DFT results

DFT-r2SCAN predicts that YNiIn2 (Cmcm) has a crystal density of 7.61 g/cm3, a decomposition energy (negative if stable) of -27 meV/atom, an energy of cohesion of 3.93 eV atom⁻¹ and a N(E<sub>F</sub>) of 0.41 per eV per atom.

DFT-r2SCAN gives ZrOSe (P213) a crystal density of 6.19 g/cm3, a decomposition energy (negative if stable) of 34 meV/atom and an energy of cohesion of 6.31 eV atom⁻¹.

Experimentally, KSb (P21/c) has a density of 3.52 g/cm³ (X-ray). r2SCAN+rVV10 gives KSb (P2<sub>1</sub>2<sub>1</sub>2<sub>1</sub>) a crystal density of 3.51 g/cm3, a decomposition energy (negative if stable) of -37 meV/atom and an energy of cohesion of 2.42 eV atom⁻¹.

r2SCAN+rVV10 predicts that LiBaUN3 (Cmcm) has a crystal density of 7.89 g/cm3, a decomposition energy (negative if stable) of -96 meV/atom and an energy of cohesion of 5.39 eV atom⁻¹.

DFT-HSE06 gives KZnSb (P4/nmm) a crystal density of 4.29 g/cm3 and a decomposition energy (negative if stable) of 43 meV/atom.

DFT-PBEsol gives NpSbO6 (R-3) a crystal density of 6.57 g/cm3.

DFT-r2SCAN predicts that Th(CN2)2 (I4/mmm) has a crystal density of 5.50 g/cm3 and an energy of cohesion of 6.54 eV atom⁻¹.

r2SCAN+rVV10 gives Ga5Te6Cl3 (Pm) a crystal density of 4.39 g/cm3, a decomposition energy (negative if stable) of 29 meV/atom and an energy of cohesion of 3.11 eV atom⁻¹.

r2SCAN+rVV10 predicts that OsTe<sub>2</sub> (Pnnm) has a crystal density of 10.73 g/cm3, a decomposition energy (negative if stable) of -153 meV/atom and an energy of cohesion of 4.69 eV atom⁻¹.

r2SCAN+rVV10 gives TaMoS<sub>4</sub> (Pm) a crystal density of 6.01 g/cm3, a decomposition energy (negative if stable) of 10 meV/atom, an energy of cohesion of 5.53 eV atom⁻¹ and a N(E<sub>F</sub>) of 0.35 per eV per atom.

r2SCAN+rVV10 gives NaLaRhH<sub>6</sub> (Pmmm) a crystal density of 4.69 g/cm3, a decomposition energy (negative if stable) of 33 meV/atom, an energy of cohesion of 3.31 eV atom⁻¹ and a N(E<sub>F</sub>) of 0.07 per eV per atom.

DFT-r2SCAN gives NaTa(BO<sub>3</sub>)<sub>2</sub> (R-3c) a crystal density of 4.78 g/cm3, a decomposition energy (negative if stable) of 27 meV/atom and an energy of cohesion of 6.57 eV atom⁻¹.

Experimentally, Ba2TiSi2O8 (P4bm) has a density of 4.446 g/cm³ (fresnoite, tetragonal, single crystal). DFT-r2SCAN gives Ba<sub>2</sub>TiSi<sub>2</sub>O<sub>8</sub> (P4bm) a crystal density of 4.41 g/cm3, a decomposition energy (negative if stable) of -19 meV/atom and an energy of cohesion of 6.43 eV atom⁻¹.

DFT-r2SCAN gives La<sub>2</sub>Pt<sub>3</sub>Ge<sub>5</sub> (Ibam) a crystal density of 10.38 g/cm3, a decomposition energy (negative if stable) of -5 meV/atom, an energy of cohesion of 5.36 eV atom⁻¹ and a N(E<sub>F</sub>) of 0.31 per eV per atom.

DFT-r2SCAN gives ordered LiNi<sub>2</sub>Ge<sub>0.5</sub>Si<sub>0.5</sub> (P4/mmm) a crystal density of 6.78 g/cm3, a decomposition energy (negative if stable) of 4 meV/atom, an energy of cohesion of 4.19 eV atom⁻¹ and a N(E<sub>F</sub>) of 0.57 per eV per atom.

r2SCAN+rVV10 gives La<sub>3</sub>Ge<sub>3</sub>Br<sub>2</sub> (C2/m) a crystal density of 6.05 g/cm3, a decomposition energy (negative if stable) of -38 meV/atom, an energy of cohesion of 4.91 eV atom⁻¹ and a N(E<sub>F</sub>) of 0.27 per eV per atom.